Crystal  Symmetry  Case  Theory  Remark  Result
CuLuO3  Pm-3m, cubic  on the lattice of LaCuO3  PBEsol+DMFT  -  largest screened d-shell local moment in the paramagnetic phase 0.104 Bohr magnetons; largest instantaneous d-shell magnetic moment 0.947 Bohr magnetons; quasiparticle mass enhancement factor m*/m_b 1.318
VMnCo4Ga2  R-3m  R-3m order with 50% unlike pairs  PBEsol+DMFT  -  largest screened d-shell local moment in the paramagnetic phase 3.344 Bohr magnetons; largest instantaneous d-shell magnetic moment 3.538 Bohr magnetons
Fe2Ir4Cu3  C2/m  -  PBEsol+DMFT  -  largest screened d-shell local moment in the paramagnetic phase 2.085 Bohr magnetons; largest instantaneous d-shell magnetic moment 2.486 Bohr magnetons
AlCoPtZr  F-43m, cubic  on the lattice of TiCoPtAl  PBEsol+DMFT  -  largest screened d-shell local moment in the paramagnetic phase 0.944 Bohr magnetons; largest instantaneous d-shell magnetic moment 1.549 Bohr magnetons; quasiparticle mass enhancement factor m*/m_b 2.710
Co4PtRh3  R3m, rhombohedral  -  PBEsol+DMFT  -  largest screened d-shell local moment in the paramagnetic phase 1.080 Bohr magnetons; largest instantaneous d-shell magnetic moment 1.727 Bohr magnetons; quasiparticle mass enhancement factor m*/m_b 2.232
GaNb4Te8  F-43m, cubic  -  PBEsol+DMFT  -  largest screened d-shell local moment in the paramagnetic phase 0.285 Bohr magnetons; largest instantaneous d-shell magnetic moment 1.778 Bohr magnetons; quasiparticle mass enhancement factor m*/m_b 1.217
Co4Ge3Ti  I4/mmm, tetragonal  -  PBEsol+DMFT  -  largest screened d-shell local moment in the paramagnetic phase 0.353 Bohr magnetons; largest instantaneous d-shell magnetic moment 1.580 Bohr magnetons; quasiparticle mass enhancement factor m*/m_b 1.611
Co2ClI5  Amm2  -  PBEsol+DMFT  -  largest screened d-shell local moment in the paramagnetic phase 0.036 Bohr magnetons; largest instantaneous d-shell magnetic moment 1.287 Bohr magnetons
Cr3Pt12Al  P4/mmm  -  PBEsol+DMFT  -  largest screened d-shell local moment in the paramagnetic phase 3.481 Bohr magnetons; largest instantaneous d-shell magnetic moment 3.733 Bohr magnetons
Co3CuInSn  P3m1  -  PBEsol+DMFT  -  largest screened d-shell local moment in the paramagnetic phase 0.289 Bohr magnetons; largest instantaneous d-shell magnetic moment 1.400 Bohr magnetons; quasiparticle mass enhancement factor m*/m_b 1.662
NiAs-type TiSe  P63/mmc  -  PBEsol+DMFT  -  largest screened d-shell local moment in the paramagnetic phase 0.265 Bohr magnetons; largest instantaneous d-shell magnetic moment 1.667 Bohr magnetons; quasiparticle mass enhancement factor m*/m_b 1.356
CrCuTe2  Cm, monoclinic  -  PBEsol+DMFT  not the ground state  largest screened d-shell local moment in the paramagnetic phase 3.531 Bohr magnetons; largest instantaneous d-shell magnetic moment 3.723 Bohr magnetons